Calculated properties

Compound & Case & Method & Remark & Average change in magnesium 2p binding energy from its perfect-crystal value for 4 atoms 2.5 Å from the defect center (initial-state approximation) [eV] & Average change in magnesium 2p binding energy from its perfect-crystal value for 2 atoms 3.1 Å from the defect center (initial-state approximation) [eV] & Initial-state Mg 2p core-level binding energy shift relative to the pristine crystal for an atom 3.3 Å from the defect center [eV] & Average change in magnesium 2p binding energy from its perfect-crystal value for 4 atoms 3.7 Å from the defect center (initial-state approximation) [eV] & Initial-state Mg 2p core-level binding energy shift relative to the pristine crystal for an atom 5.3 Å from the defect center [eV] \\
\hline
MgO & vacancy-vacancy pair (Vac$_\text{O}$–Vac$_\text{Mg}$), charge 0 & DFT (r2SCAN) & such values missed their lab check, which had only other elements; the frozen core may make Mg's shifts 10 to 20% too large & 0.33 & -0.22 & 0.51 & -0.22 & -0.44 \\